Computed values

- MgIrRuCoC in Pmmm: r2SCAN+rVV10 atomic volume 12 Å3/atom
- Sc3Y4BN8 in P3m1: HSE06 calculated band gap 0.6 eV
- YTiTaO6 (yttrium titanium tantalate) in P-31c: r2SCAN atomic volume 12 Å3/atom
- Cs2TeCl4I2 in I4/m: PBEsol Debye temperature ΘD from the average sound velocity 113.7 K
- C20H14N2O8 in P-1, pressure: 4 GPa: rVV10 (remark: without LO-TO splitting) highest optical phonon frequency at Γ 3175 cm^-1
- Pd6MnNiS8 in P2/m: optB88-vdW calculated band gap 0.0 eV
- Fe3Ni in Immm, same cell size and shape as Fe3Pt: mBEEF calculated band gap 0.0 eV
- PbCd2SSe2 in Imm2: HSE06 atomic volume 31 Å3/atom